Relaxed structures from a DFT study of interstitial Ar in HfZrO4 (P-1)

They can include metastable forms and reference structures, such as a clean host or a free molecule. Learned potentials proposed many of the starting structures, and made any amorphous part.

A periodic cell (ArHf12O48Zr12), relaxed in r2SCAN with forces of up to 0.17 eV/Å left:
73
Lattice="-6.0065 5.1987 -5.2178 -6.0416 -5.2094 -5.2139 -3.3502 0.0228 10.493" pbc="T T T"
O -8.536 -0.837 -7.021
Zr -10.288 0.207 -6.736
Hf -7.399 -2.371 -6.339
Hf -7.252 2.819 -6.172
O -9.027 1.702 -5.956
O -10.921 -1.257 -5.298
O -6.304 -3.909 -5.135
O -11.392 1.296 -5.091
O -6.211 1.289 -5.03
O -8.113 -1.727 -4.39
O -8.049 3.428 -4.331
Hf -9.819 -2.79 -4.088
Hf -9.807 2.377 -4.102
Zr -12.037 -0.199 -3.665
Zr -6.92 -0.207 -3.671
O -8.641 0.886 -3.375
O -10.466 -1.337 -2.692
O -5.297 -1.346 -2.733
O -5.335 3.814 -2.667
O -5.867 -3.819 -2.503
O -5.811 1.347 -2.45
O -10.945 1.377 -2.459
O -7.643 -0.866 -1.783
O -12.77 -0.872 -1.739
O -7.609 4.345 -1.75
O -2.354 -0.664 -1.582
Zr -14.499 0.238 -1.472
Zr -4.184 0.247 -1.462
Zr -9.372 0.251 -1.466
Hf -6.461 -2.365 -1.091
Hf -6.44 2.814 -1.049
O -8.183 -3.454 -0.788
O -3.084 1.844 -0.786
O -8.168 1.748 -0.746
O -10.036 -1.27 -0.098
O -4.863 -1.282 -0.107
O -5.341 1.308 0.14
O -10.495 1.293 0.203
O -7.23 -1.689 0.742
O -7.195 3.499 0.84
O -12.302 -1.804 0.862
Hf -8.912 -2.776 1.115
Hf -8.87 2.389 1.172
Zr -11.196 -0.262 1.531
Zr -5.992 -0.22 1.49
Zr -0.873 -0.202 1.552
O -13.125 0.627 1.712
O -7.663 0.928 1.839
O -2.617 0.876 1.801
O -7.743 -4.273 1.853
Ar -11.842 2.586 2.181
O -9.597 -1.34 2.506
O -4.41 -1.33 2.524
O -9.502 3.896 2.569
O -10.061 -3.806 2.757
O -4.911 1.362 2.77
O -9.871 1.344 2.885
O -6.817 -1.009 3.21
Zr -3.323 0.231 3.739
Zr -8.378 0.198 3.776
Hf -5.597 -2.293 4.131
Hf -5.553 2.822 4.153
O -7.262 -3.452 4.492
O -7.238 1.718 4.504
O -9.224 -1.27 5.129
O -4.043 -1.276 5.179
O -9.065 3.961 5.217
O -4.442 1.298 5.385
O -6.623 -1.235 5.665
Hf -8.153 -2.76 6.246
Hf -8.016 2.399 6.416
Zr -5.124 -0.124 6.779
O -6.812 0.966 7.16

A periodic cell (ArHf12O48Zr12, charge +2), relaxed in r2SCAN with forces of up to 0.30 eV/Å left:
73
Lattice="-6.0065 5.1987 -5.2178 -6.0416 -5.2094 -5.2139 -3.3502 0.0228 10.493" pbc="T T T"
O -8.531 -0.814 -6.955
Zr -10.297 0.184 -6.703
Hf -7.425 -2.351 -6.296
Hf -7.291 2.804 -6.232
O -9.095 1.782 -6.068
O -10.93 -1.298 -5.276
O -6.415 -4.026 -5.121
O -6.253 1.234 -5.084
O -11.4 1.261 -5.083
O -8.081 -1.817 -4.347
O -8.067 3.331 -4.331
Hf -5.055 -2.995 -4.112
Hf -9.827 -2.823 -4.083
Hf -9.814 2.342 -4.125
Zr -12.043 -0.241 -3.659
Zr -6.906 -0.235 -3.662
Zr -6.97 4.875 -3.637
O -8.662 0.801 -3.428
O -5.319 -1.455 -2.7
O -10.465 -1.398 -2.672
O -5.35 3.78 -2.654
O -5.977 -3.924 -2.466
O -10.927 1.319 -2.486
O -5.783 1.298 -2.476
O -7.609 -0.878 -1.748
O -12.704 -0.82 -1.673
O -7.668 4.275 -1.715
O -2.337 -0.698 -1.582
Zr -9.338 0.168 -1.474
Zr -4.184 0.192 -1.477
Zr -14.421 0.205 -1.402
Hf -6.464 -2.411 -1.051
Hf -6.441 2.774 -1.042
O -8.191 -3.461 -0.759
O -3.11 1.823 -0.839
O -8.186 1.717 -0.735
O -10.029 -1.27 -0.055
O -4.861 -1.286 -0.081
O -5.354 1.27 0.137
O -10.516 1.271 0.165
O -7.189 -1.7 0.817
O -12.302 -1.84 0.941
O -7.186 3.441 0.881
Hf -8.877 -2.733 1.137
Hf -8.876 2.375 1.175
Zr -5.952 -0.194 1.503
Zr -11.204 -0.24 1.572
O -13.085 0.721 1.813
O -2.697 0.792 1.811
O -7.757 -4.305 1.889
O -7.706 0.86 1.894
O -9.625 -1.309 2.544
O -4.475 -1.381 2.568
O -9.485 3.885 2.614
O -10.002 -3.762 2.815
O -4.963 1.316 2.8
O -10.047 1.381 2.796
O -6.993 -1.27 3.183
Zr -8.486 0.226 3.777
Zr -3.355 0.204 3.779
Hf -5.471 -2.513 4.134
Hf -5.565 2.794 4.192
O -7.348 1.838 4.441
O -6.53 -0.702 4.503
O -7.274 -3.427 4.649
O -9.169 -1.325 5.185
O -9.082 3.912 5.244
O -4.074 -1.297 5.259
O -4.417 1.341 5.407
Hf -8.023 2.372 6.391
Ar -6.064 -2.213 6.894
Zr -4.921 0.05 6.929
O -6.835 0.735 7.017

A periodic cell (ArHf12O48Zr12, charge -2), relaxed in r2SCAN with forces of up to 0.12 eV/Å left:
73
Lattice="-6.0065 5.1987 -5.2178 -6.0416 -5.2094 -5.2139 -3.3502 0.0228 10.493" pbc="T T T"
O -8.549 -0.923 -7.004
Zr -10.254 0.186 -6.676
Hf -7.441 -2.454 -6.293
Hf -7.323 2.804 -6.28
O -9.07 1.732 -6.008
O -10.919 -1.314 -5.3
O -11.379 1.265 -5.058
O -6.296 1.27 -5.116
O -6.248 -3.961 -5.028
O -8.182 -1.73 -4.361
O -8.101 3.452 -4.361
Hf -9.821 2.386 -4.09
Hf -9.86 -2.863 -4.035
Zr -6.945 -0.257 -3.712
Zr -12.053 -0.217 -3.653
O -8.653 0.86 -3.407
O -10.456 -1.37 -2.668
O -5.317 -1.4 -2.726
O -5.333 3.826 -2.689
O -5.793 1.306 -2.511
O -5.828 -3.879 -2.424
O -10.925 1.368 -2.444
O -7.622 -0.886 -1.765
O -2.47 -0.859 -1.719
O -12.699 -0.766 -1.732
O -7.612 4.315 -1.715
Zr -9.369 0.201 -1.47
Zr -4.167 0.267 -1.476
Zr -14.469 0.216 -1.416
Hf -6.452 2.78 -1.051
Hf -6.465 -2.393 -1.047
O -8.17 1.737 -0.784
O -8.184 -3.48 -0.742
O -2.958 1.591 -0.515
O -10.018 -1.283 -0.082
O -4.905 -1.299 -0.073
O -10.457 1.225 0.132
O -5.391 1.278 0.133
O -7.228 -1.771 0.841
O -12.401 -1.628 0.762
O -7.179 3.419 0.877
Hf -8.962 -2.876 1.121
Hf -8.936 2.407 1.132
Zr -11.154 -0.234 1.53
Zr -6.034 -0.261 1.551
Zr -0.919 -0.222 1.572
O -7.806 0.818 1.768
O -7.739 -4.339 1.852
O -12.95 0.771 1.873
O -2.603 0.895 1.942
O -9.618 -1.373 2.496
O -4.409 -1.348 2.547
O -9.483 3.843 2.614
O -10.121 1.385 2.739
O -4.956 1.333 2.76
O -9.994 -3.853 2.856
O -6.761 -0.894 3.449
Zr -8.569 0.206 3.636
Zr -3.367 0.212 3.806
Hf -5.593 2.828 4.142
Hf -5.556 -2.396 4.221
O -7.402 1.943 4.288
O -7.304 -3.423 4.491
O -9.297 -1.336 5.096
O -3.968 -1.323 5.164
O -9.135 3.952 5.216
O -4.561 1.377 5.351
Ar -7.337 -0.043 5.833
O -6.095 -2.053 6.24
Hf -8.004 -2.879 6.411
Hf -8.008 2.467 6.384
Zr -5.05 -0.16 6.886
O -6.57 1.514 7.527

A periodic cell (ArHf12O48Zr12, charge -2, atomic moments summing to 1.5 μB), relaxed in r2SCAN with forces of up to 0.11 eV/Å left:
73
Lattice="-6.0065 5.1987 -5.2178 -6.0416 -5.2094 -5.2139 -3.3502 0.0228 10.493" pbc="T T T"
O -8.529 -0.833 -7.03
Zr -10.331 0.217 -6.772
Hf -7.398 -2.375 -6.337
Hf -7.276 2.807 -6.144
O -9 1.681 -5.886
O -10.943 -1.274 -5.267
O -6.342 -3.911 -5.162
O -11.416 1.294 -5.069
O -6.216 1.274 -5.02
O -8.13 -1.738 -4.393
O -8.057 3.424 -4.31
Hf -9.82 -2.805 -4.096
Hf -9.786 2.35 -4.091
Zr -12.036 -0.213 -3.664
Zr -6.904 -0.245 -3.659
O -8.64 0.856 -3.342
O -10.457 -1.357 -2.676
O -5.267 -1.326 -2.701
O -5.316 3.749 -2.636
O -5.984 -3.793 -2.537
O -5.841 1.323 -2.433
O -10.948 1.351 -2.443
O -7.635 -0.885 -1.762
O -12.766 -0.874 -1.73
O -7.596 4.347 -1.73
O -2.384 -0.695 -1.604
Zr -14.516 0.235 -1.457
Zr -4.201 0.231 -1.458
Zr -9.37 0.23 -1.449
Hf -6.442 -2.39 -1.072
Hf -6.442 2.808 -1.036
O -8.182 -3.463 -0.781
O -3.095 1.838 -0.798
O -8.186 1.746 -0.747
O -10.04 -1.283 -0.088
O -4.864 -1.289 -0.081
O -5.356 1.29 0.141
O -10.518 1.283 0.207
O -7.231 -1.711 0.771
O -12.309 -1.833 0.864
O -7.212 3.478 0.864
Hf -8.926 -2.799 1.116
Hf -8.895 2.381 1.18
Zr -5.994 -0.234 1.501
Zr -11.223 -0.279 1.556
Zr -0.828 -0.201 1.575
O -13.245 0.558 1.635
O -7.761 -4.304 1.842
O -2.655 0.842 1.793
O -7.678 0.903 1.82
Ar -11.897 2.461 2.226
O -4.415 -1.352 2.544
O -9.574 -1.348 2.511
O -9.528 3.866 2.578
O -10.073 -3.801 2.747
O -4.936 1.35 2.767
O -9.861 1.335 2.886
O -6.802 -0.985 3.241
Zr -3.325 0.221 3.734
Zr -8.404 0.188 3.776
Hf -5.6 -2.312 4.153
Hf -5.563 2.809 4.166
O -7.298 -3.425 4.443
O -7.247 1.704 4.494
O -9.22 -1.267 5.127
O -4.023 -1.292 5.177
O -9.076 3.945 5.219
O -4.446 1.285 5.362
O -6.577 -1.261 5.705
Hf -8.157 -2.784 6.269
Hf -8.03 2.386 6.423
Zr -5.14 -0.144 6.784
O -6.84 0.95 7.163

A periodic cell (ArHf12O48Zr12, charge -1, atomic moments summing to 0.7 μB), relaxed in r2SCAN with forces of up to 0.16 eV/Å left:
73
Lattice="-6.0065 5.1987 -5.2178 -6.0416 -5.2094 -5.2139 -3.3502 0.0228 10.493" pbc="T T T"
O -8.53 -0.851 -6.957
Zr -10.219 0.291 -6.71
Hf -7.364 -2.383 -6.296
Hf -7.441 2.767 -6.328
O -9.008 1.608 -5.759
O -10.935 -1.266 -5.308
O -6.326 -3.909 -5.141
O -11.422 1.291 -5.094
O -6.249 1.264 -5.064
O -8.133 -1.727 -4.388
O -8.18 3.496 -4.394
Hf -9.851 -2.793 -4.115
Hf -9.854 2.376 -4.059
Zr -12.072 -0.231 -3.683
Zr -6.951 -0.206 -3.676
O -8.645 0.91 -3.307
O -5.367 -1.354 -2.713
O -10.468 -1.33 -2.693
O -5.317 3.827 -2.75
O -5.813 -3.873 -2.529
O -5.826 1.35 -2.458
O -10.996 1.356 -2.472
O -12.808 -0.892 -1.79
O -2.541 -0.899 -1.819
O -7.621 4.337 -1.796
O -7.646 -0.863 -1.743
Zr -9.389 0.24 -1.451
Zr -4.243 0.215 -1.488
Hf -6.486 -2.395 -1.074
Hf -6.45 2.837 -1.078
O -8.201 -3.444 -0.805
O -8.169 1.748 -0.77
O -3.061 1.755 -0.814
O -10.003 -1.27 -0.08
O -4.912 -1.284 -0.107
O -5.369 1.296 0.133
O -10.541 1.357 0.125
Ar -13.39 -0.033 0.603
O -7.218 -1.753 0.843
O -7.219 3.475 0.812
O -12.137 -2.032 0.986
Hf -8.974 -2.774 1.102
Hf -8.944 2.39 1.1
Zr -6.048 -0.191 1.525
Zr -0.941 -0.231 1.475
Zr -11.099 -0.157 1.662
O -7.825 -4.343 1.765
O -7.751 0.895 1.809
O -2.638 0.893 1.789
O -12.591 1.513 2.279
O -4.458 -1.329 2.519
O -9.607 3.88 2.464
O -9.529 -1.344 2.59
O -10.146 -3.81 2.72
O -4.928 1.39 2.741
O -9.975 1.384 2.819
O -6.708 -0.763 3.44
Zr -8.595 -4.963 3.63
Zr -3.352 0.231 3.714
Zr -8.464 0.241 3.772
Hf -5.619 -2.347 4.128
Hf -5.554 2.819 4.196
O -7.417 -3.257 4.29
O -7.296 1.788 4.461
O -4.008 -1.259 5.108
O -9.296 3.889 5.061
O -9.165 -1.232 5.19
O -4.446 1.256 5.318
O -6.387 -1.6 5.952
Hf -8.035 -2.713 6.366
Hf -8.011 2.344 6.38
Zr -5.153 -0.198 6.724
O -6.939 0.804 7.062

A periodic cell (ArHf12O48Zr12, charge +1, atomic moments summing to 0.9 μB), relaxed in r2SCAN with forces of up to 0.17 eV/Å left:
73
Lattice="-6.0065 5.1987 -5.2178 -6.0416 -5.2094 -5.2139 -3.3502 0.0228 10.493" pbc="T T T"
O -8.527 -0.821 -7.009
Zr -10.285 0.204 -6.738
Hf -7.419 -2.359 -6.329
Hf -7.265 2.835 -6.187
O -9.042 1.745 -6.014
O -10.924 -1.266 -5.295
O -6.336 -3.938 -5.143
O -11.385 1.286 -5.104
O -6.219 1.28 -5.058
O -8.098 -1.753 -4.369
O -8.045 3.398 -4.325
Hf -9.816 -2.794 -4.088
Hf -9.801 2.367 -4.127
Zr -12.034 -0.214 -3.676
Zr -6.912 -0.211 -3.671
O -8.644 0.857 -3.4
O -10.46 -1.355 -2.686
O -5.277 -1.369 -2.744
O -5.335 3.812 -2.669
O -5.888 -3.833 -2.511
O -10.934 1.344 -2.485
O -5.799 1.335 -2.459
O -7.609 -0.859 -1.763
O -12.75 -0.868 -1.733
O -7.614 4.337 -1.741
O -2.328 -0.638 -1.551
Zr -14.462 0.223 -1.46
Zr -9.348 0.219 -1.476
Zr -4.181 0.24 -1.451
Hf -6.443 -2.374 -1.073
Hf -6.438 2.806 -1.051
O -8.173 -3.438 -0.784
O -8.182 1.752 -0.76
O -3.106 1.858 -0.8
O -10.023 -1.26 -0.082
O -4.857 -1.272 -0.093
O -10.518 1.304 0.171
O -5.355 1.29 0.152
O -7.183 -1.704 0.815
O -7.191 3.476 0.849
O -12.294 -1.808 0.882
Hf -8.883 -2.751 1.121
Hf -8.875 2.395 1.152
Zr -11.192 -0.247 1.536
Zr -5.981 -0.191 1.522
Zr -0.896 -0.233 1.554
O -13.098 0.663 1.737
O -2.641 0.849 1.801
O -7.7 0.895 1.846
O -7.744 -4.29 1.854
Ar -11.916 2.741 2.057
O -4.425 -1.358 2.532
O -9.592 -1.322 2.517
O -9.503 3.897 2.576
O -10.039 -3.784 2.759
O -4.923 1.344 2.785
O -9.959 1.366 2.833
O -6.814 -0.978 3.365
Zr -8.462 0.235 3.764
Zr -3.313 0.235 3.75
Hf -5.515 -2.381 4.095
Hf -5.554 2.817 4.169
O -7.257 -3.456 4.518
O -7.258 1.727 4.491
O -9.224 -1.274 5.133
O -4.057 -1.272 5.196
O -9.062 3.95 5.22
O -4.417 1.321 5.382
O -6.636 -1.177 5.533
Hf -8.245 -2.827 6.249
Hf -8.01 2.396 6.408
Zr -5.035 -0.019 6.832
O -6.799 0.931 7.151

A periodic cell (ArHf12O48Zr12, charge +2), relaxed in r2SCAN with forces of up to 0.25 eV/Å left:
73
Lattice="-6.0065 5.1987 -5.2178 -6.0416 -5.2094 -5.2139 -3.3502 0.0228 10.493" pbc="T T T"
O -8.553 -1.033 -7.128
Zr -10.166 0.211 -6.71
Hf -7.315 2.763 -6.314
O -8.993 1.668 -5.956
O -11.019 -1.265 -5.39
O -6.251 -3.95 -5.056
O -6.205 1.247 -5.11
O -11.319 1.279 -5.029
O -8.25 -1.554 -4.609
O -8.046 3.464 -4.413
Hf -10.058 -2.643 -4.278
Hf -9.772 2.374 -4.068
Zr -6.707 4.833 -3.768
Zr -12.113 -0.173 -3.675
Zr -6.925 -0.222 -3.691
O -8.601 0.905 -3.342
Ar -8.057 -3.393 -2.964
O -10.512 -1.341 -2.757
O -5.283 3.777 -2.758
O -5.353 -1.401 -2.677
O -5.835 1.312 -2.496
O -5.696 -3.921 -2.417
O -10.938 1.351 -2.442
O -7.668 4.367 -1.929
O -7.655 -0.953 -1.779
O -2.545 -0.978 -1.819
O -12.781 -0.925 -1.776
Zr -4.289 0.102 -1.509
Zr -9.359 0.204 -1.475
Zr -14.478 0.212 -1.44
Hf -6.537 2.798 -1.137
Hf -6.44 -2.428 -0.947
O -3.053 1.775 -0.885
O -8.21 1.745 -0.772
O -8.088 -3.669 -0.533
O -10.002 -1.331 -0.104
O -4.914 -1.315 -0.047
O -5.485 1.339 0.084
O -3.004 0.73 0.189
O -10.473 1.255 0.169
O -12.333 -1.746 0.794
O -7.267 3.545 0.756
O -7.237 -1.704 0.85
Hf -8.942 -2.835 1.162
Hf -8.908 2.365 1.156
Zr -11.133 -0.254 1.532
Zr -5.991 -0.224 1.561
O -12.808 0.88 1.875
O -7.669 0.934 1.876
O -7.736 -4.253 1.966
O -9.52 -1.333 2.561
O -4.368 -1.34 2.552
O -9.547 3.846 2.56
O -4.702 1.323 2.696
O -10.074 -3.839 2.813
O -10.024 1.329 2.782
O -6.702 -0.894 3.451
Zr -8.428 0.226 3.76
Zr -3.392 0.104 3.916
Hf -5.59 -2.431 4.19
Hf -10.578 -2.3 4.164
Hf -5.538 2.809 4.151
O -7.278 -3.494 4.52
O -7.197 1.681 4.476
O -9.063 3.882 5.144
O -9.103 -1.286 5.194
O -4.025 -1.316 5.195
O -4.477 1.255 5.403
O -6.328 -1.731 6.072
Hf -7.968 2.327 6.349
Hf -7.992 -2.83 6.41
Zr -5.144 -0.242 6.833
O -6.848 0.86 7.119

A periodic cell (ArHf12O48Zr12, charge +2), relaxed in r2SCAN with forces of up to 0.38 eV/Å left:
73
Lattice="-6.0065 5.1987 -5.2178 -6.0416 -5.2094 -5.2139 -3.3502 0.0228 10.493" pbc="T T T"
O -8.557 -0.926 -6.966
Zr -10.27 0.235 -6.653
Hf -7.332 -2.395 -6.251
Hf -7.406 2.755 -6.265
O -9.037 1.664 -5.859
O -10.87 -1.302 -5.262
O -6.046 -3.9 -5.132
O -11.391 1.275 -5.011
O -6.243 1.284 -5.049
O -8.073 -1.721 -4.382
O -8.112 3.514 -4.4
Hf -9.785 -2.818 -4.071
Hf -9.798 2.397 -4.061
Hf -4.761 -2.708 -3.915
Zr -11.918 -0.303 -3.661
Zr -6.931 -0.177 -3.651
O -8.617 0.923 -3.312
O -5.292 3.898 -2.713
O -10.427 -1.338 -2.63
O -5.35 -1.31 -2.625
O -5.857 -3.816 -2.418
O -10.921 1.372 -2.389
O -5.793 1.382 -2.436
O -12.917 -1.078 -1.928
O -2.573 -0.969 -1.847
O -7.642 -0.876 -1.753
O -7.608 4.329 -1.807
Zr -14.742 0.04 -1.604
Zr -9.305 0.248 -1.401
Zr -4.218 0.245 -1.438
Hf -6.424 2.852 -1.063
Hf -6.481 -2.35 -0.982
O -8.181 -3.423 -0.698
O -8.086 1.738 -0.715
O -2.954 1.676 -0.713
Ar -12.708 0.802 -0.321
O -4.891 -1.272 -0.042
O -10.059 -1.232 -0.001
O -5.324 1.312 0.176
O -10.352 1.356 0.241
O -7.265 -1.628 0.831
O -7.22 3.606 0.752
O -12.377 -1.662 0.878
Hf -8.987 -2.698 1.156
Hf -8.832 2.394 1.161
Zr -0.879 -0.209 1.538
Zr -6.002 -0.178 1.565
O -7.811 -4.393 1.749
Zr -11.136 -0.179 1.71
O -2.538 0.948 1.87
O -7.681 0.953 1.928
O -12.801 1.087 2.117
O -4.381 -1.298 2.542
O -9.654 3.836 2.494
O -9.603 -1.319 2.621
O -10.208 -3.901 2.764
O -7.712 -3.335 2.817
O -4.883 1.381 2.784
O -10.005 1.351 2.861
O -6.713 -0.896 3.472
Zr -8.438 0.24 3.829
Zr -3.278 0.308 3.762
Hf -5.369 -2.233 4.124
Hf -5.572 2.819 4.209
O -7.237 1.705 4.559
O -3.973 -1.198 5.139
O -9.165 3.922 5.138
O -9.085 -1.268 5.231
O -4.482 1.328 5.395
O -6.389 -1.785 5.929
Hf -8.026 2.421 6.402
Zr -5.233 -0.198 6.736
O -6.896 0.891 7.108

A periodic cell (ArHf12O48Zr12, charge +1, atomic moments summing to 0.9 μB), relaxed in r2SCAN with forces of up to 0.23 eV/Å left:
73
Lattice="-6.0065 5.1987 -5.2178 -6.0416 -5.2094 -5.2139 -3.3502 0.0228 10.493" pbc="T T T"
O -8.524 -0.872 -7.049
Zr -10.251 0.217 -6.741
Hf -7.36 -2.38 -6.345
Hf -7.335 2.787 -6.312
O -9.065 1.721 -6.004
O -10.922 -1.254 -5.342
O -6.285 -3.919 -5.149
O -11.41 1.289 -5.096
O -6.25 1.29 -5.124
O -8.107 -1.678 -4.508
O -8.089 3.472 -4.404
Hf -9.782 -2.74 -4.144
Hf -9.77 2.372 -4.092
Zr -6.871 -0.203 -3.772
Zr -12.075 -0.24 -3.707
O -8.585 0.887 -3.386
O -5.33 -1.353 -2.73
O -10.499 -1.324 -2.738
O -5.328 3.846 -2.735
O -5.833 -3.843 -2.525
O -5.841 1.332 -2.476
O -10.881 1.351 -2.437
O -7.78 -1.14 -2.073
O -2.533 -0.905 -1.796
O -12.784 -0.81 -1.765
O -7.596 4.382 -1.765
Zr -14.536 0.216 -1.499
Zr -9.278 0.185 -1.458
Zr -4.22 0.224 -1.516
Hf -6.426 -2.385 -1.151
Hf -6.457 2.826 -1.093
O -3.025 1.747 -0.832
O -8.193 1.802 -0.813
O -8.176 -3.423 -0.656
O -10.118 -1.326 -0.112
O -4.939 -1.295 -0.07
O -7.477 -0.761 -0.03
O -5.3 1.345 0.107
O -10.466 1.273 0.165
O -7.151 3.401 0.846
O -12.35 -1.755 0.859
Hf -9.254 -2.922 1.054
Hf -8.92 2.399 1.127
Zr -11.167 -0.195 1.547
Zr -0.89 -0.205 1.495
Zr -5.934 -0.003 1.523
O -7.992 -4.524 1.732
Ar -6.872 -2.379 1.811
O -12.914 0.861 1.807
O -2.594 0.941 1.826
O -7.72 0.903 1.866
O -9.545 -1.389 2.487
O -4.397 -1.306 2.521
O -9.595 3.818 2.555
O -10.19 -3.859 2.725
O -4.902 1.422 2.703
O -10.055 1.336 2.766
O -6.598 -0.669 3.632
Zr -3.318 0.231 3.709
Zr -8.424 0.248 3.765
Hf -5.629 2.868 4.108
Hf -5.512 -2.372 4.208
O -7.309 -3.417 4.386
O -7.351 1.854 4.422
O -9.109 -1.258 5.129
O -3.971 -1.268 5.162
O -9.132 3.955 5.151
O -4.597 1.237 5.296
O -6.3 -1.816 6.098
Hf -8.056 -2.814 6.313
Hf -8.03 2.427 6.352
Zr -5.186 -0.271 6.778
O -6.913 0.846 7.025

A periodic cell (ArHf12O48Zr12, charge +1, atomic moments summing to 0.9 μB), relaxed in r2SCAN with forces of up to 0.16 eV/Å left:
73
Lattice="-6.0065 5.1987 -5.2178 -6.0416 -5.2094 -5.2139 -3.3502 0.0228 10.493" pbc="T T T"
O -8.492 -0.924 -7.041
Zr -10.198 0.152 -6.736
Hf -7.325 2.794 -6.321
O -9.03 1.699 -6.009
O -10.939 -1.306 -5.348
O -6.263 -3.92 -5.085
O -11.342 1.219 -5.116
O -6.232 1.279 -5.142
O -8.176 -1.645 -4.506
O -8.067 3.448 -4.399
Hf -9.823 -2.824 -4.115
Hf -9.776 2.387 -4.132
Zr -6.851 -0.222 -3.778
Zr -12.11 -0.259 -3.721
O -8.612 0.87 -3.367
O -5.376 -1.352 -2.678
O -10.55 -1.349 -2.74
O -5.304 3.826 -2.74
O -5.78 -3.885 -2.482
O -5.843 1.335 -2.488
O -11.02 1.362 -2.517
O -7.95 -1.461 -2.337
O -2.493 -0.89 -1.789
O -7.558 4.406 -1.763
O -12.75 -0.86 -1.73
Zr -9.572 0.248 -1.616
Zr -4.181 0.22 -1.488
Zr -14.481 0.196 -1.449
Hf -6.478 2.846 -1.106
Hf -6.384 -2.573 -1.036
O -8.364 1.958 -0.9
O -2.985 1.722 -0.792
O -8.129 -3.516 -0.701
Ar -7.209 -0.13 -0.631
O -9.968 -1.269 -0.115
O -4.841 -1.321 -0.071
O -10.543 1.264 0.108
O -5.278 1.286 0.168
O -7.198 3.405 0.822
O -12.32 -1.753 0.852
O -7.061 -1.969 1.046
Hf -8.943 2.397 1.086
Hf -8.89 -2.835 1.161
Zr -11.129 -0.233 1.541
Zr -0.885 -0.218 1.507
Zr -5.943 -0.25 1.639
O -7.84 -4.446 1.822
O -12.866 0.859 1.828
O -7.735 0.865 1.805
O -2.599 0.898 1.826
O -9.532 -1.356 2.533
O -9.555 3.835 2.541
O -4.383 -1.371 2.564
O -10.059 1.35 2.737
O -10.067 -3.851 2.781
O -4.895 1.351 2.778
O -6.698 -0.812 3.521
Zr -8.461 0.248 3.72
Zr -3.321 0.229 3.762
Hf -10.663 -2.404 4.158
Hf -5.583 -2.368 4.193
Hf -5.553 2.807 4.179
O -7.317 -3.423 4.444
O -7.276 1.763 4.446
O -9.124 -1.261 5.16
O -4.027 -1.242 5.174
O -9.113 3.933 5.153
O -4.452 1.302 5.376
O -6.322 -1.736 6.093
Hf -8.019 -2.812 6.368
Hf -8.012 2.406 6.35
Zr -5.118 -0.199 6.783
O -6.869 0.883 7.073

A periodic cell (ArHf12O48Zr12, charge +2), relaxed in r2SCAN with forces of up to 0.37 eV/Å left:
73
Lattice="-6.0065 5.1987 -5.2178 -6.0416 -5.2094 -5.2139 -3.3502 0.0228 10.493" pbc="T T T"
O -8.5 -0.898 -7.063
Zr -10.17 0.179 -6.698
Hf -7.374 -2.432 -6.358
O -9.018 1.773 -5.895
O -10.92 -1.345 -5.354
O -6.319 1.254 -5.19
O -6.24 -3.935 -5.101
O -11.437 1.179 -5.102
O -8.164 -1.718 -4.515
Hf -9.83 -2.833 -4.165
Hf -10.047 2.221 -4.09
Zr -6.966 -0.251 -3.786
Zr -12.127 -0.324 -3.72
O -8.691 0.89 -3.432
O -5.397 -1.363 -2.818
O -7.688 3.336 -2.761
O -10.518 -1.396 -2.743
O -5.189 3.886 -2.726
O -5.799 1.308 -2.579
O -5.745 -3.843 -2.455
O -11.029 1.283 -2.505
O -2.593 -1.091 -2.065
O -7.717 -0.956 -1.88
O -12.853 -0.944 -1.814
Zr -4.263 0.164 -1.668
O -7.576 4.392 -1.694
Zr -14.523 0.197 -1.5
Zr -9.405 0.167 -1.527
Hf -6.572 -2.408 -1.12
Hf -6.416 2.681 -1.109
O -8.144 1.621 -0.791
O -3.026 1.653 -0.841
O -8.192 -3.608 -0.714
O -5.048 -1.379 -0.199
O -10.074 -1.326 -0.133
O -5.342 1.209 0.043
O -10.517 1.257 0.078
Ar -2.7 -0.813 0.375
O -7.304 -1.766 0.773
O -12.437 -1.705 0.763
O -7.214 3.392 0.755
Hf -8.925 2.336 1.026
Hf -8.98 -2.862 1.105
Zr -6.099 -0.261 1.448
Zr -11.183 -0.259 1.478
Zr -0.656 -0.053 1.647
O -7.806 -4.358 1.836
O -7.774 0.847 1.785
O -12.842 0.937 1.871
O -2.483 1.069 1.972
O -4.486 -1.391 2.433
O -9.605 -1.394 2.482
O -9.543 3.803 2.464
O -10.06 1.3 2.663
O -4.975 1.325 2.672
O -10.113 -3.908 2.751
O -6.773 -0.913 3.374
Zr -8.474 0.165 3.693
Zr -3.481 0.291 3.704
Hf -10.642 2.694 3.958
Hf -5.604 -2.408 4.1
Hf -5.618 2.803 4.111
O -7.304 -3.507 4.424
O -7.34 1.724 4.412
O -9.156 -1.294 5.094
O -4.005 -1.289 5.055
O -9.361 3.889 5.18
O -4.536 1.286 5.302
O -6.35 -1.697 5.916
Hf -7.999 -2.766 6.304
Hf -8.068 2.38 6.292
Zr -5.129 -0.249 6.694
O -6.851 0.899 6.999
